Ti2N (space group P4_2/mnm, no. 136), gallium diffusion via vacancies, substituting for Ti, as a complex with a vacant Ti site | optB86b-vdW on r2SCAN geometries (remark: the same calculation in r2SCAN missed its lab check) | diffusion activation energy at constant vacancy concentration: 1.80 eV